Simulation summary

tetragonal O1 S1 Zr1 (I-4m2, no. 119) was studied in BLYP (remark: doubtful: the gap is so narrow that the bands may be inverted), where its hole effective mass (harmonic mean over directions) equals 0.839 m₀. Within DFT (LDA), Sn3GeSi2N8 (Imm2) (+3.38% shear strain between [001] and [010]) is found to have a hole effective mass (harmonic mean over directions) of 0.899 m₀. Within DFT-PBE, wurtzite MgO (under +1.8% shear between [1-100] and [0001]) is found to have a hole effective mass (harmonic mean over directions) of 1.019 m₀, a total energy per atom referenced to zero strain of 0.720 meV/atom and a σ_shear of 1.055 GPa. WO3 (Cmcm) was studied in DFT-r2SCAN (remark: doubtful), where its hole effective mass (harmonic mean over directions) equals 1.574 m₀. rhombohedral Co1 Cr1 O3 (R3c, no. 161) was studied in vdW-DF-cx (remark: not the ground state; doubtful: the gap is so narrow that the bands may be inverted), where its hole effective mass (harmonic mean over directions) equals 2.966 m₀. Within DFT-PBE, orthorhombic Ca2 O6 Sc1 Ta1 (Pmm2, no. 25) (remark: doubtful) is found to have a hole effective mass (harmonic mean over directions) of 1.602 m₀. hexagonal Cu1 K5 Se3 (P-62m, no. 189) (in the K5NaSe3 lattice) was studied in DFT-PBEsol (remark: doubtful), where its hole effective mass (harmonic mean over directions) equals 2.808 m₀. Within PBE+D3(BJ), CdZnSn2O6 (R3) (+2.25% uniaxial strain along [0001]) is found to have a hole effective mass (harmonic mean over directions) of 2.550 m₀. rhombohedral Al3 As4 B1 (R3m, no. 160) was studied in DFT-PBEsol, where its hole effective mass (harmonic mean over directions) equals 0.210 m₀. tetragonal O2 Si1 (I-4, no. 82) was studied in DFT-PBE (remark: doubtful), where its hole effective mass (harmonic mean over directions) equals 4.012 m₀. SnHfSiO6 (P2) (+1.5% uniaxial strain along [010]) was studied in DFT (LDA) (remark: doubtful), where its hole effective mass (harmonic mean over directions) equals 2.748 m₀. Within DFT-PBE, tetragonal K1 La1 O6 Sn2 (P4/mmm, no. 123) ((001) plane strained biaxially by +1.5%) (remark: doubtful) is found to have a hole effective mass (harmonic mean over directions) of 1.924 m₀. tetragonal Lu1 Na1 S1 Se1 (I4_1md, no. 109) (uniaxial strain ε = +0.5% along [110]) was studied in PBE+D3, where its hole effective mass (harmonic mean over directions) equals 0.511 m₀, its total energy per atom referenced to zero strain equals 0.222 meV/atom and its σ (uniaxial, tension positive) equals 0.537 GPa. Within DFT-PBEsol, a sheet of In2Sb2S3Te2Se is found to have a hole effective mass (harmonic mean over directions) of 0.505 m₀. monoclinic Al2 N4 Sc1 Y1 (P2/m, no. 10) was studied in DFT-PBE, where its hole effective mass (harmonic mean over directions) equals 0.468 m₀. Within DFT-PBEsol, tetragonal O6 Sn1 Sr2 Ti1 (P4/mmm, no. 123) (under +1.12% shear between [001] and [100]) (remark: doubtful) is found to have a hole effective mass (harmonic mean over directions) of 1.107 m₀. Within DFT-PBEsol, trigonal ordered ZnS0.5Te0.5 (P3m1, no. 156) is found to have a hole effective mass (harmonic mean over directions) of 0.220 m₀. orthorhombic Ca2 O4 Sn1 (Pbam, no. 55) (in the Ca2PbO4 lattice) was studied in DFT-PBE (remark: doubtful), where its hole effective mass (harmonic mean over directions) equals 2.097 m₀. monoclinic Hf1 Pt1 S4 (C2/m, no. 12) was studied in DFT-r2SCAN, where its hole effective mass (harmonic mean over directions) equals 1.043 m₀. Within DFT-PBE, Ba2OTe (R-3m) is found to have a hole effective mass (harmonic mean over directions) of 0.487 m₀, an elastic stiffness c11 of 47.48 GPa, an elastic stiffness c12 of 45.08 GPa, an elastic stiffness c13 of 26.76 GPa and an elastic stiffness c33 of 71.83 GPa. Within DFT-r2SCAN, a 2D sheet of Mg1 O4 Sn3 (remark: doubtful) is found to have a hole effective mass (harmonic mean over directions) of 7.176 m₀. Within DFT (LDA), monoclinic Ge8 S3 Se4 Te1 (Pm, no. 6) (under +3% shear between [001] and [010]) is found to have a hole effective mass (harmonic mean over directions) of 0.466 m₀. Pb2BiTaO6 (Pmm2) was studied in DFT (LDA) (remark: doubtful), where its hole effective mass (harmonic mean over directions) equals 1.379 m₀. orthorhombic Al1 As1 In1 P1 (Pmm2, no. 25) (+2% uniaxial deformation along [100], cell otherwise fixed) was studied in DFT-PBE, where its hole effective mass (harmonic mean over directions) equals 0.179 m₀. Within vdW-DF-cx, a sheet of WMoS2Te2 (remark: doubtful) is found to have a hole effective mass (harmonic mean over directions) of 0.553 m₀. Within r²SCAN+rVV10, Tl2PbSnI6 (P4/mmm) is found to have a hole effective mass (harmonic mean over directions) of 0.059 m₀. Within DFT-PBEsol, monoclinic Cd2 Mg1 O4 Zn1 (Pm, no. 6) (uniaxial strain ε = +1% along [001]) is found to have a hole effective mass (harmonic mean over directions) of 0.356 m₀, a total energy per atom referenced to zero strain of 0.364 meV/atom and a σ (uniaxial, tension positive) of 0.827 GPa. orthorhombic Hf1 O5 W1 (Pmn2_1, no. 31) ((010) plane strained biaxially by -2%) was studied in DFT-PBE (remark: doubtful), where its hole effective mass (harmonic mean over directions) equals 1.439 m₀. monoclinic B2 N3 Sc1 (C2/m, no. 12) (in the AlB2N3 lattice) was studied in rev-vdW-DF2 (remark: doubtful: the cells may differ in a second way, such as a distortion that only some of them made, so their differences needn't come from the stated change), where its hole effective mass (harmonic mean over directions) equals 2.020 m₀. Within DFT-PBEsol, monoclinic Al1 As2 In5 P4 (Cm, no. 8) is found to have a hole effective mass (harmonic mean over directions) of 0.120 m₀, a modulus of rigidity (Hill average) of 32.28 GPa, a VRH-averaged elastic modulus E of 83.25 GPa, a Poisson's ratio (Hill) of 0.289 and a Vickers hardness (empirical model) of 4.874 GPa. rhombohedral Ba1 O6 Sc2 Zr1 (R32, no. 155) was studied in PBE+U+D3(BJ)-ATM (remark: doubtful), where its hole effective mass (harmonic mean over directions) equals 0.990 m₀. trigonal ordered MoS0.5Se1.5 (P3m1, no. 156) (+2% (0001) biaxial strain, out-of-plane dimension fixed) was studied in DFT (LDA), where its hole effective mass (harmonic mean over directions) equals 0.837 m₀, its total energy per atom referenced to zero strain equals 11.95 meV/atom and its average in-plane stress (σxx + σyy)/2 (tensile > 0) equals 4.841 GPa.